Simulation summary

1. BaSr5SO3Te2 [#8]: r²SCAN hole mass (harmonic mean over directions) 0.458 m_e
2. YLaAl2O6 [R-3]: PBEsol hole mass (harmonic mean over directions) 1.497 m_e, shear modulus (Hill average) 67.41 GPa, Young's modulus (Hill average) 174.9 GPa, elastic constant C11 272.5 GPa, elastic constant C12 101.8 GPa
3. HgCd3SSe3 [#8]: TASK hole mass (harmonic mean over directions) 0.308 m_e
4. Ga2GeS [#122]: r²SCAN hole mass (harmonic mean over directions) 0.262 m_e